Calculations on the reaction La-O + NH3 → La-NH2 + H-O of one molecule with one La-O bond in vitreous La₂Si₂O₇ (attack at La 6-fold coordinated by O, leaving O 3-fold coordinated by La at 127° and 138° to the reacting bond, one 2.16 Å bond chosen for low TS and product energies) with r2SCAN+rVV10 (remark: not checked against measurements; a learned potential made the glass; the search is unsure in glasses with a metal) yield a pre-reactive complex energy relative to the separated reactants (free molecule and empty glass) of -1.15 eV.
With PBE0-D3(BJ) on r2SCAN+rVV10 geometries, we obtain for the reaction Si-O + HBr → Si-Br + H-O of one molecule with one Si-O bond in amorphous SiO2 with one OH group to six Si (modelled as Si36O75H6) (at one 1.59 Å bond picked as typical, with the attacked Si bonded to 4 O, and the leaving O to 2 Si at an angle of 172° to the bond) (remark: not checked against measurements; the glass is a bond-switching model) a pre-reactive complex energy relative to the separated reactants (free molecule and empty glass) of 0.48 eV.
With r2SCAN on r2SCAN+rVV10 geometries, we obtain for the reaction La-O + CH3OH → La-OCH3 + H-O of one molecule with one La-O bond in vitreous LaAlO₃ (one typical site with d(La–O) = 2.64 Å, CN(attacked La) = 7 O, CN(leaving O) = 2 Al + 1 La, angles at O = 92° and 113° to this bond) (remark: not checked against measurements; a learned potential made the glass; other bonds change too; the search is unsure in glasses with a metal) a pre-reactive complex energy relative to the separated reactants (free molecule and empty glass) of 2.19 eV.
Calculations on the reaction Si-H + HCl → Si-Cl + H2 of one molecule with one Si-H bond in Si₅₂N₅₆H₁₆ model of Si-rich a-SiN:H with 13% hydrogen content (attacked site SiH_1N_2Si_1, representative 1.48 Å bond, leaving H bound to 1 Si) with r2SCAN on r2SCAN+rVV10 geometries (remark: not checked against measurements; the glass is a bond-switching model) yield a pre-reactive complex energy relative to the separated reactants (free molecule and empty glass) of 0.81 eV.
Calculations on the reaction Si-O + HCl → Si-Cl + H-O of one molecule with one Si-O bond in vitreous HfSiO₄ (for cleavage of one typical Si–O bond of length 1.65 Å, Si center bound to 4 O, departing O bound to 1 Si and 2 Hf, angles at O of 125° and 137° to the bond) with PBE0-D3(BJ) on r2SCAN+rVV10 geometries (remark: not checked against measurements; a learned potential made the glass; the search is unsure in glasses with a metal) yield a pre-reactive complex energy relative to the separated reactants (free molecule and empty glass) of 0.96 eV.
Calculations on the reaction Si-C + H2S → Si-SH + H-C of one molecule with one Si-C bond in Si₃₂C₁₆O₄₈H₃₂ supercell representing OSG (SiCOH) with one CH₂ bridge per three oxygen bridges (one representative site, d(Si–C) = 1.85 Å, attacked Si bound to 2 O + 2 C, leaving C to 2 H + 2 Si, ∠Si–C–X = 110°, 110°, 111°) with r2SCAN+rVV10 (remark: not checked against measurements; the glass is a bond-switching model) yield a pre-reactive complex energy relative to the separated reactants (free molecule and empty glass) of -0.59 eV.
Calculations on the reaction Ta-N + HBr → Ta-Br + H-N of one molecule with one Ta-N bond in vitreous Ta₃N₅ (single representative site, r(Ta–N) = 2.12 Å, 6 N on the attacked Ta, 4 Ta on the leaving N, angles to the bond 88°/99°/171°) with r2SCAN on r2SCAN+rVV10 geometries (remark: not checked against measurements; a learned potential made the glass; other bonds change too; the search is unsure in glasses with a metal) yield a pre-reactive complex energy relative to the separated reactants (free molecule and empty glass) of 4.35 eV.
Calculations on the reaction Si-O + HCl → Si-Cl + H-O of one molecule with one Si-O bond in amorphous SiOCN with 11% H (modelled as Si40O40N18C10H14) (at one 1.66 Å bond picked as typical, with the attacked Si bonded to 2 O, 1 N and 1 C, and the leaving O to 2 Si at an angle of 120° to the bond) with r2SCAN on r2SCAN+rVV10 geometries (remark: not checked against measurements; the glass is a bond-switching model) yield a pre-reactive complex energy relative to the separated reactants (free molecule and empty glass) of 0.18 eV.
Calculations on the reaction Nb-O + NH3 → Nb-NH2 + H-O of one molecule with one Nb-O bond in amorphous Nb2O5 (at one 1.84 Å bond picked for a low transition state, with the attacked Nb bonded to 5 O, and the leaving O to 2 Nb at an angle of 132° to the bond) with r2SCAN+rVV10 (remark: not checked against measurements; a learned potential made the glass; other bonds change too; the search is unsure in glasses with a metal) yield a pre-reactive complex energy relative to the separated reactants (free molecule and empty glass) of -1.47 eV.
With r2SCAN on r2SCAN+rVV10 geometries, we obtain for the reaction Si-Si + HCl → Si-Cl + H-Si of one molecule with one Si-Si bond in amorphous Si₄₀O₇₀ cell representing SiOₓ at x = 1.75 (one typical site, d(Si–Si) = 2.38 Å, attacked Si bound to 3 O + 1 Si, leaving Si to 3 O + 1 Si, ∠(attacked–leaving–neighbor) = 107°, 108°, 118°) (remark: not checked against measurements; the glass is a bond-switching model) a pre-reactive complex energy relative to the separated reactants (free molecule and empty glass) of 0.19 eV.
With r2SCAN on r2SCAN+rVV10 geometries, we obtain for the reaction Si-O + H2 → Si-H + H-O of one molecule with one Si-O bond in ordinary-density a-SiO₂ constructed with a bond-switching algorithm (site selected as typical, Si–O distance 1.6 Å, first shell of 4 O for the attacked Si and 2 Si for the leaving O, Si–O–Si = 147°) (remark: not checked against measurements; the glass is a bond-switching model) a pre-reactive complex energy relative to the separated reactants (free molecule and empty glass) of -0.04 eV.
With r2SCAN+rVV10, we obtain for the reaction Si-C + HBr → Si-Br + H-C of one molecule with one Si-C bond in non-crystalline silicon oxycarbide containing 9 atom % C but no H (simulation cell Si₄₂C₁₀O₆₄) (reaction at Si having 2 Si–O and 2 Si–C bonds, cleaving a representative 1.89 Å bond to C that is 4-fold coordinated by Si at 82°, 112° and 120° to the cleaved bond) (remark: not checked against measurements; the glass is a bond-switching model) a pre-reactive complex energy relative to the separated reactants (free molecule and empty glass) of -0.43 eV.